Relaxed structures from a DFT study of the reaction CoCp(CO)2 → Co(C5H5)(CO)* + CO* (dissociative adsorption) on bare Cu(110)

They can include metastable forms and reference structures, such as a clean host or a free molecule. Learned potentials proposed many of the starting structures, and made any amorphous part.

A slab (C7CoCu72H5O2), relaxed in r2SCAN+rVV10 with the first 24 atoms held:
87
Lattice="10.07 0 0 0 10.6809 0 0 0 25" pbc="T T F"
Cu 1.259 1.78 6
Cu 3.776 1.78 6
Cu 6.294 1.78 6
Cu 8.811 1.78 6
Cu 1.259 5.34 6
Cu 3.776 5.34 6
Cu 6.294 5.34 6
Cu 8.811 5.34 6
Cu 1.259 8.901 6
Cu 3.776 8.901 6
Cu 6.294 8.901 6
Cu 8.811 8.901 6
Cu 0 0 7.259
Cu 2.518 0 7.259
Cu 5.035 0 7.259
Cu 7.552 0 7.259
Cu 0 3.56 7.259
Cu 2.518 3.56 7.259
Cu 5.035 3.56 7.259
Cu 7.552 3.56 7.259
Cu 0 7.121 7.259
Cu 2.518 7.121 7.259
Cu 5.035 7.121 7.259
Cu 7.552 7.121 7.259
Cu 1.263 1.78 8.521
Cu 3.775 1.78 8.496
Cu 6.295 1.78 8.466
Cu 8.811 1.78 8.497
Cu 1.256 5.349 8.51
Cu 3.777 5.349 8.512
Cu 6.296 5.345 8.517
Cu 8.808 5.344 8.519
Cu 1.256 8.892 8.51
Cu 3.777 8.892 8.512
Cu 6.296 8.896 8.517
Cu 8.808 8.898 8.519
Cu 0.007 3.572 9.755
Cu 2.513 3.583 9.769
Cu 5.029 3.584 9.772
Cu 7.555 3.576 9.789
Cu 2.527 7.121 9.763
Cu 5.043 7.121 9.773
Cu 7.543 7.121 9.774
Cu 10.058 7.121 9.756
Cu 0.006 10.669 9.755
Cu 2.512 10.658 9.769
Cu 5.029 10.657 9.772
Cu 7.555 10.665 9.79
Cu 6.292 1.78 10.893
Cu 3.756 1.78 10.964
Cu 8.833 1.78 11.003
Cu 1.269 1.78 11.056
Cu 3.795 5.322 11.088
Cu 6.287 5.294 11.111
Cu 8.79 5.334 11.088
Cu 1.26 5.358 11.06
Cu 1.259 8.883 11.06
Cu 3.795 8.919 11.088
Cu 6.287 8.947 11.111
Cu 8.79 8.907 11.088
Cu 10.066 3.573 12.166
Cu 2.527 7.121 12.204
Cu 5.043 7.12 12.204
Cu 7.538 7.12 12.207
Cu 10.059 7.12 12.205
Cu 10.066 10.668 12.166
Cu 5.045 0.137 12.282
Cu 7.556 0.096 12.286
Cu 5.046 3.424 12.283
Cu 7.556 3.463 12.286
Cu 2.492 3.597 12.256
Cu 2.492 10.644 12.258
Co 3.489 1.781 13.514
C 6.387 0.616 14.209
C 7.738 1.063 14.245
C 5.521 1.778 14.183
C 7.736 2.498 14.245
C 6.384 2.942 14.209
C 2.676 0.419 14.282
C 2.69 3.152 14.281
H 6.054 3.926 14.525
H 6.059 10.313 14.525
H 8.582 0.465 14.569
H 8.58 3.099 14.569
H 4.608 1.777 14.857
O 2.259 3.834 15.121
O 2.231 10.425 15.121

A slab (C7CoCu72H5O2), relaxed in r2SCAN+rVV10 with the first 24 atoms held:
87
Lattice="10.07 0 0 0 10.6809 0 0 0 25" pbc="T T F"
Cu 1.259 1.78 6
Cu 3.776 1.78 6
Cu 6.294 1.78 6
Cu 8.811 1.78 6
Cu 1.259 5.34 6
Cu 3.776 5.34 6
Cu 6.294 5.34 6
Cu 8.811 5.34 6
Cu 1.259 8.901 6
Cu 3.776 8.901 6
Cu 6.294 8.901 6
Cu 8.811 8.901 6
Cu 0 0 7.259
Cu 2.518 0 7.259
Cu 5.035 0 7.259
Cu 7.552 0 7.259
Cu 0 3.56 7.259
Cu 2.518 3.56 7.259
Cu 5.035 3.56 7.259
Cu 7.552 3.56 7.259
Cu 0 7.121 7.259
Cu 2.518 7.121 7.259
Cu 5.035 7.121 7.259
Cu 7.552 7.121 7.259
Cu 1.267 1.78 8.53
Cu 3.779 1.781 8.51
Cu 6.29 1.78 8.498
Cu 8.814 1.78 8.495
Cu 1.258 5.344 8.507
Cu 3.779 5.34 8.516
Cu 6.292 5.341 8.517
Cu 8.807 5.339 8.515
Cu 1.258 8.896 8.507
Cu 3.78 8.901 8.516
Cu 6.292 8.9 8.517
Cu 8.807 8.902 8.515
Cu 10.051 7.12 9.747
Cu 0.008 3.567 9.754
Cu 2.515 3.575 9.774
Cu 5.034 3.578 9.805
Cu 7.55 3.566 9.771
Cu 2.526 7.12 9.753
Cu 5.042 7.12 9.769
Cu 7.542 7.12 9.766
Cu 0.008 10.674 9.753
Cu 2.515 10.666 9.773
Cu 5.034 10.664 9.803
Cu 7.55 10.675 9.771
Cu 3.78 1.781 11.008
Cu 6.276 1.78 10.973
Cu 8.839 1.78 11.008
Cu 1.251 5.373 11.039
Cu 1.25 8.867 11.037
Cu 1.286 1.78 11.092
Cu 3.794 5.337 11.081
Cu 6.281 5.312 11.1
Cu 8.788 5.338 11.077
Cu 3.794 8.902 11.079
Cu 6.281 8.93 11.101
Cu 8.788 8.903 11.076
Cu 7.54 0.063 12.227
Cu 7.54 3.499 12.224
Cu 10.067 3.582 12.168
Cu 2.519 7.121 12.205
Cu 5.038 7.121 12.213
Cu 7.537 7.121 12.207
Cu 10.053 7.121 12.203
Cu 2.479 10.578 12.248
Cu 10.066 10.658 12.167
Cu 2.481 3.661 12.252
Cu 5.025 0.082 12.372
Cu 5.026 3.475 12.378
Co 3.327 1.775 13.462
C 6.957 1.078 14.105
C 6.94 2.523 14.099
C 2.508 0.431 14.247
H 7.876 0.478 14.157
C 2.477 3.102 14.246
H 7.844 3.145 14.165
C 5.696 0.63 14.546
C 5.666 2.943 14.539
C 4.874 1.777 14.862
H 5.422 3.952 14.853
H 5.473 10.296 14.855
O 1.992 3.733 15.098
O 2.046 10.464 15.099
H 4.225 1.771 15.731

A slab (C7CoCu72H5O2), relaxed in r2SCAN+rVV10 with the first 24 atoms held:
87
Lattice="10.07 0 0 0 10.6809 0 0 0 25" pbc="T T F"
Cu 1.259 1.78 6
Cu 3.776 1.78 6
Cu 6.294 1.78 6
Cu 8.811 1.78 6
Cu 1.259 5.34 6
Cu 3.776 5.34 6
Cu 6.294 5.34 6
Cu 8.811 5.34 6
Cu 1.259 8.901 6
Cu 3.776 8.901 6
Cu 6.294 8.901 6
Cu 8.811 8.901 6
Cu 0 0 7.259
Cu 2.518 0 7.259
Cu 5.035 0 7.259
Cu 7.552 0 7.259
Cu 0 3.56 7.259
Cu 2.518 3.56 7.259
Cu 5.035 3.56 7.259
Cu 7.552 3.56 7.259
Cu 0 7.121 7.259
Cu 2.518 7.121 7.259
Cu 5.035 7.121 7.259
Cu 7.552 7.121 7.259
Cu 1.259 1.774 8.505
Cu 3.778 1.779 8.512
Cu 6.293 1.785 8.525
Cu 8.808 1.78 8.515
Cu 1.257 5.347 8.506
Cu 3.772 5.342 8.518
Cu 6.294 5.342 8.505
Cu 8.816 5.344 8.517
Cu 1.258 8.899 8.512
Cu 3.779 8.902 8.513
Cu 6.295 8.896 8.518
Cu 8.808 8.896 8.51
Cu 5.037 0.002 9.758
Cu 7.549 0.005 9.755
Cu 0.003 3.544 9.768
Cu 2.515 3.554 9.765
Cu 5.029 3.559 9.759
Cu 7.555 3.563 9.77
Cu 2.521 7.134 9.779
Cu 5.032 7.122 9.765
Cu 7.558 7.116 9.79
Cu 10.066 7.138 9.806
Cu 2.522 10.674 9.757
Cu 10.067 10.677 9.757
Cu 1.263 1.77 11.039
Cu 6.295 5.337 11.049
Cu 8.832 5.326 11.05
Cu 1.238 5.355 10.991
Cu 3.775 1.781 11.068
Cu 6.3 1.785 11.077
Cu 8.818 1.799 11.076
Cu 3.772 5.332 11.052
Cu 1.257 8.891 11.081
Cu 3.765 8.897 11.077
Cu 6.296 8.906 11.068
Cu 8.808 8.909 11.054
Cu 2.517 0.003 12.204
Cu 5.037 0.002 12.203
Cu 7.555 0.019 12.198
Cu 10.068 0.011 12.194
Cu 2.542 3.545 12.246
Cu 5.052 3.552 12.196
Cu 7.561 3.573 12.232
Cu 5.036 7.126 12.182
Cu 0.008 3.551 12.273
Cu 2.513 7.107 12.28
Cu 7.552 7.1 12.25
Cu 10.034 7.136 12.349
Co 1.335 5.292 13.469
C 1.332 3.668 14.115
C 2.763 6.061 14.127
C 8.251 7.158 14.23
H 7.671 8.081 14.237
C 9.669 7.158 14.469
H 6.71 5.568 14.599
C 7.75 5.866 14.628
H 0.181 8.058 14.638
O 3.668 6.303 14.826
O 1.348 2.763 14.855
C 10.021 5.87 15.012
C 8.807 5.098 15.068
H 8.742 4.084 15.44
H 0.723 5.762 15.766

A slab (C7CoCu72H5O2), relaxed in r2SCAN+rVV10 with the first 24 atoms held:
87
Lattice="10.07 0 0 0 10.6809 0 0 0 25" pbc="T T F"
Cu 1.259 1.78 6
Cu 3.776 1.78 6
Cu 6.294 1.78 6
Cu 8.811 1.78 6
Cu 1.259 5.34 6
Cu 3.776 5.34 6
Cu 6.294 5.34 6
Cu 8.811 5.34 6
Cu 1.259 8.901 6
Cu 3.776 8.901 6
Cu 6.294 8.901 6
Cu 8.811 8.901 6
Cu 0 0 7.259
Cu 2.518 0 7.259
Cu 5.035 0 7.259
Cu 7.552 0 7.259
Cu 0 3.56 7.259
Cu 2.518 3.56 7.259
Cu 5.035 3.56 7.259
Cu 7.552 3.56 7.259
Cu 0 7.121 7.259
Cu 2.518 7.121 7.259
Cu 5.035 7.121 7.259
Cu 7.552 7.121 7.259
Cu 1.26 1.774 8.518
Cu 3.776 1.772 8.515
Cu 6.293 1.777 8.515
Cu 8.813 1.783 8.522
Cu 1.26 5.339 8.517
Cu 3.775 5.338 8.517
Cu 6.295 5.338 8.519
Cu 8.811 5.341 8.521
Cu 1.261 8.906 8.506
Cu 3.775 8.91 8.506
Cu 6.291 8.909 8.513
Cu 8.81 8.903 8.517
Cu 5.038 7.12 9.748
Cu 2.519 0.003 9.807
Cu 5.035 0.01 9.808
Cu 7.553 0.005 9.765
Cu 10.068 0.005 9.76
Cu 0.003 3.56 9.76
Cu 2.514 3.554 9.755
Cu 5.032 3.556 9.756
Cu 7.556 3.556 9.758
Cu 2.515 7.123 9.779
Cu 7.551 7.122 9.758
Cu 10.069 7.12 9.752
Cu 1.249 8.901 11.036
Cu 3.793 8.897 11.024
Cu 1.263 1.767 11.086
Cu 3.77 1.77 11.076
Cu 6.296 1.785 11.072
Cu 8.817 1.788 11.081
Cu 3.771 5.349 11.068
Cu 6.304 5.329 11.064
Cu 8.808 5.331 11.072
Cu 1.253 5.356 11.074
Cu 6.296 8.91 11.064
Cu 8.805 8.899 11.064
Cu 7.567 0.012 12.209
Cu 0.002 3.567 12.21
Cu 2.509 3.582 12.18
Cu 5.035 3.572 12.189
Cu 7.553 3.559 12.22
Cu 2.513 7.119 12.248
Cu 5.058 7.098 12.172
Cu 7.552 7.112 12.206
Cu 10.046 7.12 12.193
Cu 10.062 10.67 12.199
Cu 5.067 0.022 12.33
Cu 2.515 10.631 12.326
C 2.872 9.458 13.974
O 2.529 8.339 14.146
C 5.37 10.151 14.22
Co 3.741 0.221 14.485
H 1.741 2.317 14.458
H 4.322 3.08 14.565
O 6.272 9.615 14.738
C 2.517 1.871 15.066
C 3.871 2.266 15.119
C 2.355 0.746 15.935
C 4.551 1.386 16.012
H 1.435 0.203 16.09
H 5.606 1.415 16.239
C 3.611 0.453 16.535
H 3.819 10.338 17.233

A slab (C7CoCu72H5O2), relaxed in r2SCAN+rVV10 with the first 24 atoms held:
87
Lattice="10.07 0 0 0 10.6809 0 0 0 25" pbc="T T F"
Cu 1.259 1.78 6
Cu 3.776 1.78 6
Cu 6.294 1.78 6
Cu 8.811 1.78 6
Cu 1.259 5.34 6
Cu 3.776 5.34 6
Cu 6.294 5.34 6
Cu 8.811 5.34 6
Cu 1.259 8.901 6
Cu 3.776 8.901 6
Cu 6.294 8.901 6
Cu 8.811 8.901 6
Cu 0 0 7.259
Cu 2.518 0 7.259
Cu 5.035 0 7.259
Cu 7.552 0 7.259
Cu 0 3.56 7.259
Cu 2.518 3.56 7.259
Cu 5.035 3.56 7.259
Cu 7.552 3.56 7.259
Cu 0 7.121 7.259
Cu 2.518 7.121 7.259
Cu 5.035 7.121 7.259
Cu 7.552 7.121 7.259
Cu 1.259 1.777 8.506
Cu 3.775 1.775 8.534
Cu 6.29 1.779 8.509
Cu 8.814 1.781 8.507
Cu 1.258 5.344 8.504
Cu 3.779 5.345 8.511
Cu 6.289 5.339 8.518
Cu 8.812 5.342 8.521
Cu 1.258 8.902 8.506
Cu 3.778 8.903 8.52
Cu 6.295 8.898 8.516
Cu 8.812 8.896 8.51
Cu 7.548 3.569 9.75
Cu 7.552 10.672 9.746
Cu 0.005 3.57 9.789
Cu 2.519 3.575 9.756
Cu 5.033 3.566 9.779
Cu 0.005 7.118 9.755
Cu 2.525 7.125 9.757
Cu 5.038 7.128 9.764
Cu 7.541 7.106 9.759
Cu 0 10.669 9.802
Cu 2.514 10.667 9.783
Cu 5.039 10.67 9.793
Cu 1.253 1.779 11.007
Cu 6.308 1.784 11.029
Cu 8.815 1.784 11.046
Cu 8.795 8.867 11.04
Cu 3.781 1.775 11.051
Cu 1.276 5.336 11.062
Cu 3.797 5.348 11.062
Cu 6.28 5.323 11.098
Cu 8.819 5.341 11.08
Cu 1.277 8.9 11.065
Cu 3.772 8.917 11.099
Cu 6.267 8.91 11.093
Cu 2.59 3.582 12.213
Cu 7.563 3.561 12.18
Cu 0.006 7.116 12.198
Cu 2.524 7.111 12.206
Cu 5.033 7.119 12.22
Cu 7.544 7.114 12.209
Cu 7.549 10.676 12.151
Cu 2.489 0.044 12.28
Cu 4.997 0.072 12.29
Cu 5.046 3.503 12.284
Cu 10.067 3.571 12.26
Cu 10.033 10.637 12.266
C 1.909 2.476 13.725
Co 3.506 1.827 13.755
C 0.128 10.493 14.072
O 0.823 2.747 14.156
H 5.741 10.463 14.186
H 6.345 2.405 14.409
C 5.058 0.571 14.519
C 5.422 1.945 14.734
C 3.806 0.341 15.18
H 3.289 10.076 15.238
O 0.245 10.348 15.198
C 4.402 2.551 15.503
C 3.409 1.562 15.783
H 4.376 3.583 15.815
H 2.499 1.722 16.34

A slab (C7CoCu72H5O2), relaxed in r2SCAN+rVV10 with the first 24 atoms held:
87
Lattice="10.07 0 0 0 10.6809 0 0 0 25" pbc="T T F"
Cu 1.259 1.78 6
Cu 3.776 1.78 6
Cu 6.294 1.78 6
Cu 8.811 1.78 6
Cu 1.259 5.34 6
Cu 3.776 5.34 6
Cu 6.294 5.34 6
Cu 8.811 5.34 6
Cu 1.259 8.901 6
Cu 3.776 8.901 6
Cu 6.294 8.901 6
Cu 8.811 8.901 6
Cu 0 0 7.259
Cu 2.518 0 7.259
Cu 5.035 0 7.259
Cu 7.552 0 7.259
Cu 0 3.56 7.259
Cu 2.518 3.56 7.259
Cu 5.035 3.56 7.259
Cu 7.552 3.56 7.259
Cu 0 7.121 7.259
Cu 2.518 7.121 7.259
Cu 5.035 7.121 7.259
Cu 7.552 7.121 7.259
Cu 1.258 1.778 8.506
Cu 3.778 1.778 8.52
Cu 6.295 1.783 8.516
Cu 8.812 1.785 8.51
Cu 1.258 5.337 8.503
Cu 3.78 5.336 8.511
Cu 6.289 5.342 8.518
Cu 8.812 5.339 8.521
Cu 1.259 8.904 8.507
Cu 3.775 8.906 8.534
Cu 6.29 8.902 8.509
Cu 8.814 8.899 8.507
Cu 7.552 0.009 9.746
Cu 7.548 7.112 9.749
Cu 0 0.012 9.802
Cu 2.515 0.014 9.782
Cu 5.039 0.011 9.792
Cu 0.005 3.562 9.754
Cu 2.525 3.556 9.757
Cu 5.038 3.553 9.764
Cu 7.541 3.575 9.758
Cu 0.006 7.111 9.788
Cu 2.519 7.106 9.756
Cu 5.033 7.115 9.779
Cu 8.795 1.814 11.039
Cu 1.253 8.903 11.008
Cu 6.308 8.896 11.028
Cu 8.816 8.897 11.045
Cu 1.277 1.781 11.064
Cu 3.773 1.765 11.099
Cu 6.267 1.771 11.093
Cu 1.276 5.344 11.061
Cu 3.797 5.333 11.062
Cu 8.819 5.34 11.079
Cu 6.28 5.357 11.098
Cu 3.782 8.906 11.05
Cu 7.55 0.004 12.151
Cu 0.006 3.565 12.197
Cu 2.524 3.569 12.205
Cu 5.033 3.562 12.22
Cu 7.544 3.566 12.208
Cu 2.588 7.099 12.213
Cu 7.563 7.12 12.179
Cu 10.034 0.045 12.265
Cu 10.067 7.109 12.259
Cu 5.046 7.178 12.283
Cu 2.49 10.638 12.278
Cu 4.998 10.609 12.289
C 1.906 8.205 13.723
Co 3.503 8.855 13.753
C 0.128 0.192 14.071
H 5.751 0.207 14.179
O 0.82 7.935 14.156
H 6.335 8.262 14.418
C 5.062 10.106 14.516
C 5.414 8.731 14.738
O 0.245 0.34 15.197
H 3.299 0.618 15.22
C 3.809 10.349 15.17
C 4.387 8.136 15.506
H 4.351 7.105 15.823
C 3.401 9.134 15.778
H 2.487 8.984 16.332

A slab (C7CoCu72H5O2), relaxed in r2SCAN+rVV10 with the first 24 atoms held:
87
Lattice="10.07 0 0 0 10.6809 0 0 0 25" pbc="T T F"
Cu 1.259 1.78 6
Cu 3.776 1.78 6
Cu 6.294 1.78 6
Cu 8.811 1.78 6
Cu 1.259 5.34 6
Cu 3.776 5.34 6
Cu 6.294 5.34 6
Cu 8.811 5.34 6
Cu 1.259 8.901 6
Cu 3.776 8.901 6
Cu 6.294 8.901 6
Cu 8.811 8.901 6
Cu 0 0 7.259
Cu 2.518 0 7.259
Cu 5.035 0 7.259
Cu 7.552 0 7.259
Cu 0 3.56 7.259
Cu 2.518 3.56 7.259
Cu 5.035 3.56 7.259
Cu 7.552 3.56 7.259
Cu 0 7.121 7.259
Cu 2.518 7.121 7.259
Cu 5.035 7.121 7.259
Cu 7.552 7.121 7.259
Cu 1.257 1.78 8.515
Cu 3.777 1.779 8.511
Cu 6.296 1.778 8.506
Cu 8.81 1.781 8.516
Cu 1.261 5.34 8.513
Cu 3.776 5.342 8.512
Cu 6.292 5.34 8.516
Cu 8.812 5.335 8.524
Cu 1.26 8.9 8.517
Cu 3.777 8.899 8.53
Cu 6.293 8.902 8.508
Cu 8.81 8.902 8.509
Cu 0 0.006 9.762
Cu 2.515 0.003 9.775
Cu 5.04 0.002 9.778
Cu 7.552 0.007 9.803
Cu 0.008 3.562 9.758
Cu 2.518 3.562 9.76
Cu 5.033 3.562 9.759
Cu 7.545 3.56 9.759
Cu 0.004 7.111 9.755
Cu 2.513 7.113 9.784
Cu 5.036 7.112 9.786
Cu 7.551 7.111 9.754
Cu 1.239 8.901 11.047
Cu 3.771 8.892 11.042
Cu 6.313 8.9 11.029
Cu 8.814 8.905 11.046
Cu 1.274 1.764 11.082
Cu 3.776 1.762 11.052
Cu 6.279 1.76 11.067
Cu 8.816 1.794 11.056
Cu 8.81 5.326 11.077
Cu 1.267 5.354 11.085
Cu 3.776 5.362 11.074
Cu 6.28 5.359 11.09
Cu 0.005 0.003 12.197
Cu 0.008 3.555 12.208
Cu 2.523 3.556 12.192
Cu 5.03 3.552 12.189
Cu 7.543 3.556 12.2
Cu 7.571 7.126 12.19
Cu 10.042 7.124 12.192
Cu 7.571 0.006 12.287
Cu 2.489 7.197 12.274
Cu 5.056 7.211 12.282
Cu 2.496 10.621 12.28
Cu 5.041 10.607 12.274
Co 3.748 8.961 13.74
C 3.777 0.025 13.924
H 2.398 6.198 14.137
C 7.481 10.671 14.103
H 5.088 6.2 14.163
C 3.014 7.043 14.454
C 4.466 7.042 14.472
O 3.809 1.003 14.591
O 7.431 10.659 15.243
C 2.574 8.13 15.262
C 4.886 8.129 15.289
H 1.546 8.398 15.449
H 5.908 8.394 15.509
C 3.724 8.788 15.777
H 3.718 9.66 16.413

A slab (C7CoCu72H5O2), relaxed in r2SCAN+rVV10 with the first 24 atoms held:
87
Lattice="10.07 0 0 0 10.6809 0 0 0 25" pbc="T T F"
Cu 1.259 1.78 6
Cu 3.776 1.78 6
Cu 6.294 1.78 6
Cu 8.811 1.78 6
Cu 1.259 5.34 6
Cu 3.776 5.34 6
Cu 6.294 5.34 6
Cu 8.811 5.34 6
Cu 1.259 8.901 6
Cu 3.776 8.901 6
Cu 6.294 8.901 6
Cu 8.811 8.901 6
Cu 0 0 7.259
Cu 2.518 0 7.259
Cu 5.035 0 7.259
Cu 7.552 0 7.259
Cu 0 3.56 7.259
Cu 2.518 3.56 7.259
Cu 5.035 3.56 7.259
Cu 7.552 3.56 7.259
Cu 0 7.121 7.259
Cu 2.518 7.121 7.259
Cu 5.035 7.121 7.259
Cu 7.552 7.121 7.259
Cu 1.258 1.783 8.504
Cu 3.779 1.785 8.511
Cu 6.289 1.779 8.518
Cu 8.812 1.781 8.521
Cu 1.258 5.342 8.506
Cu 3.778 5.343 8.52
Cu 6.295 5.338 8.516
Cu 8.812 5.336 8.51
Cu 1.259 8.898 8.506
Cu 3.774 8.896 8.534
Cu 6.29 8.9 8.509
Cu 8.814 8.902 8.507
Cu 7.548 0.008 9.75
Cu 7.552 7.112 9.746
Cu 0.005 0.01 9.788
Cu 2.519 0.014 9.757
Cu 5.033 0.006 9.78
Cu 7.541 3.546 9.759
Cu 0.005 3.558 9.755
Cu 2.525 3.564 9.757
Cu 5.038 3.568 9.764
Cu -0.001 7.109 9.802
Cu 2.514 7.107 9.783
Cu 5.039 7.11 9.793
Cu 8.795 5.306 11.04
Cu 1.253 8.899 11.007
Cu 6.308 8.905 11.029
Cu 8.815 8.904 11.046
Cu 1.276 1.776 11.062
Cu 3.797 1.787 11.063
Cu 6.28 1.764 11.098
Cu 8.819 1.781 11.08
Cu 1.277 5.34 11.064
Cu 6.267 5.349 11.092
Cu 3.772 5.356 11.099
Cu 3.782 8.895 11.051
Cu 2.588 0.021 12.214
Cu 7.563 0.001 12.179
Cu 0.006 3.555 12.198
Cu 2.524 3.551 12.206
Cu 5.032 3.559 12.22
Cu 7.544 3.555 12.209
Cu 7.55 7.116 12.15
Cu 10.067 0.01 12.259
Cu 10.033 7.077 12.266
Cu 2.49 7.165 12.281
Cu 4.997 7.192 12.291
Cu 5.046 10.624 12.284
C 1.91 9.592 13.726
Co 3.508 8.947 13.756
C 0.134 6.929 14.071
H 5.748 6.908 14.184
O 0.824 9.862 14.157
H 6.344 9.532 14.408
C 5.064 7.694 14.52
C 5.422 9.069 14.733
H 3.299 6.512 15.238
O 0.256 6.779 15.196
C 3.813 7.46 15.181
C 4.401 9.672 15.503
H 4.37 0.024 15.814
C 3.412 8.679 15.785
H 2.501 8.836 16.342
